First-principles data

1. Tl2BaThS4 (thallium barium thorium sulfide) (P2/m): HSE06 calculated Eg (direct) 2.24 eV, calculated band gap with SOC 1.93 eV, calculated direct band gap with SOC 2.10 eV
2. CuVF6 (copper vanadium fluoride) (I4/mmm): HSE06 calculated Eg (direct) 3.46 eV
3. KPuO2 (potassium plutonium oxide) (R-3m): HSE06 calculated Eg (direct) 1.67 eV
4. Rb3LiU3S8 (R-3m): HSE06 calculated Eg (direct) 2.39 eV